1. α-cristobalite SiO<sub>2</sub>(101) slab bearing 4.9 single silanols (≡Si-OH) per square nanometer of surface, band of the Si-O stretch of O bonded to Hf and Si (mixed with the Hf-O stretch of O bonded to Hf and Si; one mode per cell) at the reacting site before the step Hf-O-H* + ZnEt2 → Hf-O-ZnEt* + C2H6 (earlier: HfCl4 binds at O-H and loses Cl as HCl, then H2O replaces the grafted group's Cl with OH, releasing HCl (three times)), cell area 1.6 nm²: rev-vdW-DF2 mean length of the stretching bonds 1.621 Å